Calculated properties

gaseous NbF4(OiPr), name: tetrafluoro(isopropoxo)niobium by G0W0@ωB97X-D3(BJ)//ωB97X-D3(BJ) (remark: not checked against measurements) → binding energy of occupied level 13, counted from the highest, with levels of like energy grouped 16.3 eV, binding energy of occupied level 14, counted from the highest, with levels of like energy grouped 16.6 eV, binding energy of occupied level 15, counted from the highest, with levels of like energy grouped 16.7 eV, binding energy of occupied level 16, counted from the highest, with levels of like energy grouped 16.8 eV, binding energy of occupied level 17, counted from the highest, with levels of like energy grouped 17.1 eV, binding energy of occupied level 18, counted from the highest, with levels of like energy grouped 17.7 eV
abstraction reaction Ta(CH<sub>3</sub>O)<sub>5</sub> + H → Ta(CH<sub>3</sub>O)<sub>4</sub>(HCHO) + H<sub>2</sub> in the gas phase by ωB97X-D3(BJ) → partial atomic charge (Hirshfeld) on Ta in product 1 0.88 e, length of the new H-H bond in the second product 0.76 Å, H–H Mayer bond order (newly formed bond, second product) 1.00
amorphous Ga-Zn oxide (Ga:Zn = 5:1), O atom (bonded to 3 Ga; 3.17 Å from the defect) at an O vacancy holding one H (charge -1; as H on metal; the missing O was bonded to 3 Ga; nearest metals Ga at 1.8 Å, Ga at 1.8 Å, Ga at 1.9 Å, Zn at 3.6 Å and Ga at 3.6 Å) by HSE06 on r2SCAN geometries (remark: such values missed their lab check; a learned potential made the glass; metals trap two of the electrons) → ¹⁷O quadrupolar coupling constant C_Q 5.49 MHz
m-ZrO<sub>2</sub>, Ag dopant on a Zr site, spin state with total moment 1 μB for defect charge 0 and 0 μB for defect charge -1 by r2SCAN meta-GGA (remark: one charge is never the lowest (negative U); the same atoms are lower as another defect; the host also self-traps holes; such energies were too low in their lab check) → E<sub>opt</sub> (vertical), hole photoionization to the valence band from charge 0 1.67 eV
diffusion of the pair of substitutional Cl and a vacancy on Si sites along the (110) twin boundary in MnP-type NiSi by r2SCAN meta-GGA (remark: not checked against measurements; a path might leave an antisite behind) → migration activation energy E<sub>a</sub>,m parallel to [001] 2.10 eV, migration activation energy E<sub>a</sub>,m parallel to [1-10] 2.10 eV, lowest activation energy for migration along the boundary minus that in the bulk 0.65 eV, migration barrier in the easiest direction minus the bulk's, plus the segregation energy -0.64 eV
α-Ga<sub>2</sub>O<sub>3</sub> (R-3c) with Nb/(Nb+Ga) = 6.25% (2.6×10²¹ cm⁻³), regularly spaced neutral dopants, constrained to the pristine r2SCAN cell, no SO coupling by LAK on r2SCAN geometries (remark: not checked against measurements) → mean energy of the second-lowest minority-spin Nb d level in the conduction band relative to the VBM 6.75 eV, lowest energy of the second-lowest minority-spin Nb-d-like band in the conduction band above the valence band maximum 6.50 eV, upper edge of the second-lowest spin-minority Nb d level lying in the CB, above E<sub>VBM</sub> 7.06 eV, occupation of the second-lowest minority-spin Nb d level in the CB 0.0 %, Nb projection of the second-lowest Nb d level in the minority-spin conduction band 65 %
AlCl3 adsorbed on (110)-oriented NiAl with Al/Ni termination after predeposition of 22.4 Ni atoms/nm², surface cell area 0.94 nm² by rev-vdW-DF2 (remark: the surface itself rearranges; the program warned about an electronic state; the layer rearranges into a higher form than its reference, and a lower one may exist) → d<sub>min</sub>(Al–Ni), adsorbate Al to surface Ni 2.50 Å, d<sub>min</sub>(Cl–Ni), adsorbate Cl to surface Ni 2.17 Å, longest Al–Cl bond in the adsorbed species 2.30 Å
aqueous wet-etch step in which water, with help from NH<sub>3</sub>, breaks the Si-O bond of the low-k OSG model Si(CH<sub>3</sub>)<sub>2</sub>(OH)-OSiH<sub>3</sub>, microsolvated by 3 extra waters, 1 mol/L etchant, associative route by PBE0-D3(BJ)/SMD//B3LYP-D4 (remark: this method missed its lab check) → overall free-energy barrier ΔG‡ (25 °C, largest climb from the reactants or any earlier minimum) 80.7 kJ mol⁻¹, log10(k<sub>Eyring</sub>/s⁻¹) per bond at 25 °C with 1 mol/L etchant -1.4
Sn atom inserted into amorphous Ni<sub>55</sub>W<sub>45</sub>, largest-void insertion with ionic relaxation, mean of the per-site values by PBEsol on r2SCAN geometries (remark: the same calculation in r2SCAN missed its lab check; a learned potential made the glass; other atoms move most in some hops; single hops understate the barrier to diffusion) → E<sub>m</sub> of the easiest single hop 2.18 eV
gas-phase dissociative electron attachment e⁻ + GaCp3 → GaCp2 + Cp⁻ by r2SCAN-D4//ωB97X-D3(BJ) (remark: not checked against measurements) → reaction threshold energy from thermochemistry at 0 K 0.71 eV
HfZrO4 in Pc, La on Zr's site next to W on Hf's site, polar orthorhombic phase, Hf and Zr in alternate (001) planes, charge -3, spin 1, about C1 symmetry, nucleus: Zr with 7 O at 2.06 to 2.22 Å, 3.46 Å from the atom with the most spin by PBEsol on HSE06 geometries (remark: hardly checked against measurements for such a metal; the isotropic part lacks core polarization) → Zr-91 spin-dipolar hyperfine constant A<sub>dip</sub> (A∥ = A<sub>iso</sub> + 2A_dip) -0.49 MHz
In substituting for Si near the a-SiO<sub>2</sub>/a-InGaZnO<sub>4</sub> interface, a-SiO<sub>2</sub> side, 0.9 Å from interface 2, site with 4 O nearest neighbors by HSE06 hybrid DFT (remark: one site in one model; shallow levels aren't counted; includes a wider rearrangement of the stack) → thermodynamically stable charge state with E<sub>F</sub> at the valence band maximum of amorphous InGaZnO<sub>4</sub> 1 e, q(E<sub>F</sub> = E<sub>CBM</sub>), a-InGaZnO<sub>4</sub> -1 e
thermal ALD of Mo on Mo(321) from Mo(N(CH3)2)4, then O3, then H2, doses: 10 Pa for 2 s then 100 Pa for 10 s then 100 Pa for 10 s, with 5 s purges by a mean-field microkinetic model on RPBE//rev-vdW-DF2 (worse than guessing on published processes) (remark: this model missed its lab check; every site acts as a step edge in the model; the model has no sink for the precursor's carbon, so any that stays limits growth; saturation is unsure, as dense layers rebuild the surface; no growth of Mo, with solid Mo4O11 favoured; that may be false, as this functional puts deposition too far uphill) → net Mo deposition per ALD cycle at 400 °C -0.018 atoms/nm²
beta-Ga2O3 in C2/m, Ca on Ga's site next to a vacancy of O, charge +3, spin 1, on the Ga site with 4 O at a mean 1.84 Å and the O site with 3 Ga at a mean 1.91 Å, about C1 symmetry, nucleus: Ga with 6 O at 1.92 to 2.07 Å, 2.07 Å from the atom with the most spin, mean of 2 alike by DD-PBE0 on HSE06 geometries (remark: the sign means little, as η is near 1) → ⁶⁹Ga quadrupolar coupling constant C<sub>Q</sub> -14.4 MHz
PtAl<sub>2</sub> in No. 225, fluorite type, confining pressure 4 GPa, shear on (001) toward [110], other stresses free to relax, stress and strain taken from the pressurized cell by r2SCAN meta-GGA → lowest phonon frequency on a small supercell's q-grid at shear strain γ = 7% (zone-center acoustic modes omitted, negative for an unstable mode) 1.24 THz
transition state no. 3 for the aqueous hydrolysis of the Si-O bond in the SiO<sub>2</sub> cluster model Si(OH)F<sub>2</sub>-OSiH<sub>3</sub> by H2O, 4 further explicit waters, in pure water, associative path; at this point: H transfer by ωB97M-V/SMD//B3LYP-D4 → WBI of the Si–O bond to the leaving group 0.44, IAO partial charge of the central Si 1.96 e, q<sub>IAO</sub>(leaving O) -0.92 e
first transition state in the aqueous cleavage of the Si-N bond of Si(NH2)2-NH in the ring Si(NH2)2NH(SiH2NH)3 (a cluster model of silicon nitride) by water, 3 further explicit waters, in pure water, associative path; at this point: Si-O forms by ωB97M-V/SMD//B3LYP-D4 → WBI of the Si–N bond to the leaving group 0.73, IAO partial charge of the central Si 1.73 e, q<sub>IAO</sub>(leaving N) -1.19 e, WBI(Si–O, forming) 0.15
wurtzite AlN in P63mc, Ga on Al's site next to Ti on Al's site, charge 0, spin 1/2, about C1 symmetry, nucleus: Ti with 4 N at 1.96 to 2.05 Å, part of the defect and with the most spin by PBEsol on HSE06 geometries (remark: transition-metal guests' couplings missed their lab check; the orbital term is left out, and may be large) → dipolar hyperfine constant T for ⁴⁷Ti (A∥ = a<sub>iso</sub> + 2T) 12.7 MHz
Ni(CO)<sub>4</sub>* → Ni(CO)<sub>3</sub>* + CO* on Si-terminated NiSi<sub>2</sub>(111) with 15.6 preadsorbed Si atoms/nm², A = 1.15 nm² by rev-vdW-DF2 (remark: this method missed its lab check on clean surfaces' barriers; it binds differently on the clean surface) → ΔE<sub>TS</sub> relative to the clean surface (gas-phase reference for both) 0.26 eV
gas-phase abstraction Si(CH3)3(N(CH3)2) + NH2 → Si(CH3)3(N(CH2)(CH3)) + NH3 by ωB97M-V//ωB97X-D3(BJ) → 298 K reaction enthalpy -69.9 kJ mol⁻¹, reaction Gibbs energy Δ<sub>r</sub>G at 100 °C and 1 bar -73.0 kJ mol⁻¹, reaction Gibbs energy Δ<sub>r</sub>G at 200 °C and 1 bar -74.0 kJ mol⁻¹, reaction Gibbs energy Δ<sub>r</sub>G at 300 °C and 1 bar -75.0 kJ mol⁻¹, reaction Gibbs energy Δ<sub>r</sub>G at 400 °C and 1 bar -76.1 kJ mol⁻¹
individual Ca atom on a free-standing 1H-MoTe<sub>2</sub> membrane with a single-atom Mo vacancy by RPBE on r2SCAN+rVV10 geometries (remark: not checked against measurements; a trap on the path costs more to leave; leaving the opening costs more) → permeation barrier across the sheet, referenced to the landing site 0.76 eV
HfC in Fm-3m, Ga on C's site, rich limits set by the pure elements or spontaneous vacancies, ignoring other compounds by r2SCAN meta-GGA (remark: not checked against measurements) → heat of solution of bulk gallium at the Hf-rich limit 2.68 eV, heat of solution of bulk gallium at the C-rich limit 4.12 eV
the aqueous cleavage of the Si-C bond of Si(OH)2F-CH3 (a cluster model of a low-k organosilicate) by two HF, 3 further explicit waters, etchant at 1 mol/L, its parts already together, associative path by DLPNO-CCSD(T)/CBS//B3LYP-D4 plus ωB97M-V/SMD solvation (remark: this method missed its lab check) → ΔG of the reactant complex vs. separated reactants (25 °C) 21.7 kJ mol⁻¹, ΔG‡(TS1) vs. separated reactants (Si–F formation, 25 °C) 62.7 kJ mol⁻¹, ΔG of the first intermediate (adduct) vs. separated reactants at 25 °C 47.2 kJ mol⁻¹, Gibbs energy at 25 °C of the 2nd TS (Si–F bond formation, 2 hydrogen transfers) minus that of the separated reactants 101.5 kJ mol⁻¹, G<sub>rel</sub> of intermediate 2 (adduct, 25 °C, reference: reactants at infinite separation) 26.3 kJ mol⁻¹, free-energy level of the third transition state relative to the separated reactants, Si-C bond scission with H transfer, 25 °C 144.9 kJ mol⁻¹
a-InZnO (In:Zn = 5:1), O atom (bonded to 2 In and 1 Zn; 3.31 Å from the defect) at an O vacancy holding one H (charge -1; as H on metal; the missing O was bonded to 4 In; nearest metals In at 1.7 Å, In at 2.4 Å, In at 2.4 Å, In at 2.8 Å and Zn at 3.4 Å) by HSE06 on r2SCAN geometries (remark: such values missed their lab check; a learned potential made the glass; metals trap two of the electrons, and in HSE06 such forms are almost never as stable as charge +1) → ¹⁷O quadrupolar coupling constant C_Q 4.46 MHz
dissociation of adsorbed CH<sub>2</sub>N to adsorbed CH<sub>2</sub> and N on Sc/Si-terminated ScSi(010) (unit cell with c < a < b) by RPBE//rev-vdW-DF2 → E<sub>TS</sub> − E<sub>IS</sub>, with the adsorbed reactant as initial state 1.43 eV
Mg single atom on defective free-standing 1H-MoSe<sub>2</sub> monolayer with a four-atom vacancy (1 Mo + 3 neighbouring Se) cut from the upper side by r2SCAN+rVV10 (remark: not checked against measurements; leaving the opening costs more) → top-to-bottom penetration barrier (E<sub>b</sub>) from the as-landed adsorbed state 0.31 eV, bottom-to-top penetration barrier (E<sub>b</sub>) from the as-landed adsorbed state 0.08 eV
zinc-blende AlP in No. 216, Sc dopant on an Al site, μ<sub>i</sub> = μ<sub>i</sub>(pure element) for every species by rev-vdW-DF2 with HSE06 band edges (remark: not checked against measurements) → formation energy with the Fermi level at midgap -0.10 eV, stable charge state q at midgap E<sub>F</sub> 0.00 e
inward migration of atomic hydrogen at the (110) surface of tungsten, adsorbed hydrogen at 10.5 atoms per nm² (6 per cell), only the most loosely bound atom below the surface, moving from its most favorable site at most 2.15 Å deep to the most favorable one between 2.15 and 4.3 Å deep by rev-vdW-DF2 (remark: not checked against measurements) → attempt frequency at 300 °C 1.1e+13 s⁻¹
TiB2 in P6/mmm, Pt on B's site by optB86b-vdW on r2SCAN geometries (remark: not checked against measurements; may not be converged with the cell's size) → heat of solution of platinum (references: bulk Pt and bulk B) 5.58 eV
OH-terminated amorphous SiO<sub>2</sub> (4.1 OH nm⁻²), F atom (in F2Si; bonded to Si; one of 2 alike) of the adsorbed product of the step O-H* + O-SiF3* → (O)2SiF2* + HF (earlier: SiF4 binds at O-H and loses F as HF), adsorbed at an areal density of 0.69/nm² by HSE06 ΔSCF on r2SCAN+rVV10 geometries (remark: not checked against measurements; one small patch, and a learned potential made the glass; the surface is metastable, as it has a lower form; the product may have lower forms) → ΔBE(F 1s) vs. F bonded to Si in SiF<sub>4</sub>(g) -1.29 eV
interstitial hydrogen in amorphous indium tin oxide (In:Sn = 5:1), number of atoms: 155, sample index: 3 by HSE06 (relaxed in HSE06) (remark: a learned potential made the glass; not checked against measurements; the RPA puts such levels lower in energy) → energy below the CB edge at which the formation energies of the most stable +1 site and the most stable -1 site cross (hydride only for charge -1) -1.34 eV, thermodynamic (+1/-1) level measured downwards from the conduction band minimum, with the site optimized separately for each charge state -0.81 eV
aqueous wet-etch step in which water, with help from H<sub>3</sub>PO<sub>4</sub>, breaks the Si-O bond of the low-k OSG model Si(CH<sub>3</sub>)<sub>2</sub>(OH)-OH, associative alternative to the lowest reaction path identified, at 1 M etchant with 3 more explicit waters by LC-ωPBE-D3(BJ)/SMD//B3LYP-D4 (remark: this method missed its lab check) → overall free-energy barrier ΔG‡ (25 °C, largest climb from the reactants or any earlier minimum) 89.6 kJ mol⁻¹